Simulation summary

r2SCAN-D4//ωB97X-D3(BJ) predicts that the gas-phase dissociative ionization e⁻ + WCl → W + Cl⁺ + 2 e⁻ (remark: not checked against measurements; a ground state's spin is unsure) has a thermochemical threshold energy at 0 K of 17.27 eV.